Compound & Space group & Case & Theory & Remark & Result \\
\hline
amorphous InGaZnO$_4$ with a low mass density of 5.24 g cm⁻³ & - & O atom (bonded to 2 Ga and 1 Zn; 2.74 Å from the defect) at interstitial H (charge -1; as H on metal; nearest metals In at 1.7 Å, Ga at 2.7 Å, Zn at 3.0 Å, Zn at 3.3 Å and Ga at 3.5 Å) & DFT-r2SCAN & such values missed their lab check; a learned potential made the glass; usually not the lowest form at this charge & quadrupole coupling C_Q of ¹⁷O 5.62 MHz; field-gradient asymmetry η 0.53 \\
OH-terminated amorphous SiO$_2$ (4.1 OH nm⁻²) & - & RuO4 adsorbed on a full inhibitor layer of acetic acid (bound by AcOH + OH* → C2H3O2* + H2O; 3.4 per nm²), less one molecule per cell,, 1.45 nm² supercell, gas pressure 10 Pa & transition-state theory on r²SCAN+rVV10 & not checked against measurements; one patch of a glass that a learned potential made; the slab has a lower form; with estimated vibrations & log10 of the equilibrium fractional coverage by the intact molecule, ignoring reactions (250 °C) -7.0 \\
gas-phase reaction MoCpEt(CO)3 → MoCpEt(CO)2 + CO & - & - & a collision-limit estimate on ωB97M-V//PBE0-D3(BJ) & not checked against measurements & log10 of an upper bound on the high-pressure rate constant in s⁻¹ (200 °C) 8.3; log10 of an upper bound on the high-pressure rate constant in s⁻¹ (300 °C) 10.0; log10 of an upper bound on the high-pressure rate constant in s⁻¹ (400 °C) 11.2 \\
β-Si$_3$N$_4$(0001) surface with 6.0 OH/nm² and 6.0 NH/nm² & - & ordered monolayer of the silanetriol C11H26O4Si (O-H* + R-Si(OH)3 → O-Si(OH)2R* + H2O, R = 11-hydroxyundecyl) & r²SCAN+rVV10 on rev-vdW-DF2 geometries & not checked against measurements; the silanes aren't cross-linked; a small difference, which magnifies errors & reaction energy per added molecule (on going from 2.00 to 4.00 per nm², negative if favourable) -1.0 eV \\
4H-carborundum & P6$_3$mc, no. 186 & Ag$_{\mathrm{i}}$ center & G0W0 from r²SCAN + r²SCAN relaxation energies & a lower state may be missing; less sure for a partly filled d or f shell; the host's gap may be too narrow; not converged with the cell's size; not checked against measurements & transition level above valence band (+2/+1) 0.32 eV \\
*CoH(PF$_2$) → *Co(PF$_2$) + *H on the Al/Co-terminated CoAl(110) facet & - & - & harmonic transition-state theory on rev-vdW-DF2 & this method missed its lab check on barriers & log10 of the forward rate constant in s⁻¹ (200 °C) 11.9; log10 of the forward rate constant in s⁻¹ (300 °C) 12.1; log10 of the forward rate constant in s⁻¹ (400 °C) 12.2; log10 of the backward rate constant in s⁻¹ (300 °C, per site at unit coverages) 11.5 \\
thermal ALD of IrSi on Si-terminated IrSi(011) (axes b < a < c) from Ir(CH2CHCH2)3, then SiHCl3, then H2 & - & doses: 10 Pa for 2 s then 100 Pa for 10 s then 100 Pa for 10 s, with 5 s purges & a mean-field microkinetic model on rev-vdW-DF2 (worse than guessing on published processes) & this model missed its lab check; growth from the precursor alone may be false; the model has no sink for the precursor's carbon, so any that stays limits growth; unlimited, CVD-like growth from an endless supply of gas, off the film's composition, with solid C favoured & net Ir growth per cycle (300 °C) 7.9 atoms/nm²; net Si growth per cycle (300 °C) 1.4 atoms/nm²; net Ir growth per cycle (400 °C) 430 atoms/nm²; net Si growth per cycle (400 °C) 1.8 atoms/nm² \\
amorphous multicomponent oxide with In, Ga and Zn cations in a mole ratio of 2:2:1 & - & Ga atom (neighbours O at 1.88, 1.88, 1.95, 1.99 and 2.02 Å; nearest metal Ga at 3.03 Å), defect-free, melt-quenched sample 7 & HSE06 ΔSCF on r²SCAN geometries & not checked against measurements; a learned potential made the glass & core-level Ga 2p binding-energy shift (relative to its element's mean in the defect-free film) -0.20 eV \\
hydrogenated amorphous silicon carbonitride (SiCN:H) with 39% H (modelled as Si36N22C28H54) & - & one Ne atom, at one cell's lowest site, centred 2.67 Å from the nearest atom of the undisturbed glass, closest contact Ne to H 2.67 Å, at rest & r²SCAN+rVV10 & the glass is a bond-switching model & harmonic wavenumber of the guest with the glass held still (highest mode) 40 cm-1; harmonic wavenumber of the guest with the glass held still (2nd highest mode) 30 cm-1; harmonic wavenumber of the guest with the glass held still (3rd highest mode) 30 cm-1 \\
hexagonal gallium(III) nitride & - & (P$_{\mathrm{N}}$ + V$_{\mathrm{N}}$) complex, q = +3 & DFT-r2SCAN & such values missed their lab check, which had only other elements & initial-state Ga 2p binding-energy shift from the perfect crystal (one atom 1.6 Å from the defect's centre) 2.14 eV; initial-state Ga 2p binding-energy shift from the perfect crystal (one atom 2.4 Å from the defect's centre) 1.34 eV; initial-state Ga 2p binding-energy shift from the perfect crystal (mean over 2 atoms 2.8 Å from the defect's centre) 2.04 eV; initial-state Ga 2p binding-energy shift from the perfect crystal (mean over 2 atoms 3.4 Å from the defect's centre) 1.03 eV; initial-state Ga 2p binding-energy shift from the perfect crystal (one atom 3.8 Å from the defect's centre) 1.95 eV \\
cyclo-CH$_2$CH$_2$CH$_2$CH$_2$CHCH adsorbed on Ru(0001) & - & - & optB88-vdW//rev-vdW-DF2 & the same calculation in rev-vdW-DF2 missed its lab check & adsorption energy (negative if bound) -1.37 eV; formation energy (against CH4(g) and H2(g)) 3.85 eV \\
gaseous ZnEtCl & - & name: chloro(ethyl)zinc & ωB97M-V without VV10//ωB97X-D3(BJ) & - & dipole moment 2.72 D \\
the third transition state in the aqueous cleavage of the Si-O bond of SiF3-OH by OH⁻ & - & 3 further explicit waters, etchant at 1 mol/L, associative path; at this point: 2 H transfers & B3LYP-D4/C-PCM & - & Si-O distance (bond to the leaving group) 1.846 Å; magnitude of the imaginary frequency 1200 cm-1 \\
aqueous conversion of [Mn(C3H4N2)(H2O)5]²⁺ (octahedral, sextet, ligand bound by 1 ring N, protonated at ring N) to [Mn(C3H4N2)(H2O)6]²⁺ (pentagonal bipyramidal, sextet, ligand bound by 1 ring N, protonated at ring N) & - & balanced by liquid water; ligand, in any protonation state: imidazole & LC-ωPBE-D3(BJ)/SMD//B3LYP-D4 with no outer waters & not checked against measurements & standard Gibbs energy change at 25 °C 20.4 kJ/mol \\
surface Si vacancy on Ru/Si-terminated RuSi(211) (CsCl structure) & - & non-reconstructed surface & RPBE + transition-state theory with r²SCAN vibrations & the same calculation in r2SCAN missed its lab check on pure metals' adatoms; this ideal face wouldn't be stable in equilibrium & log10 of the defect's own diffusion coefficient in cm²/s at 300 °C (across [01-1]) -19.3; log10 of the surface mass-transport diffusivity δD in cm³/s at 100 °C (across [01-1], stoichiometric crystal) -61.2; log10 of the surface mass-transport diffusivity δD in cm³/s at 300 °C (across [01-1], stoichiometric crystal) -43.1; log10 of the surface mass-transport diffusivity δD in cm³/s at 400 °C (across [01-1], stoichiometric crystal) -38.1 \\
first intermediate in the aqueous cleavage of the Si-O bond of SiF-O at a corner of the cage Si4O6, whose other corners bear H (a cluster model of SiO2) by acid hydrolysis with H3O⁺ & - & 3 further explicit waters, etchant at 1 mol/L, associative path; at this point: adduct & ωB97M-V/SMD//B3LYP-D4 & - & Si-O Wiberg bond order (bond to the leaving group) 0.66; intrinsic atomic orbital charge on the central Si 1.94 e; intrinsic atomic orbital charge on the leaving O -1.02 e \\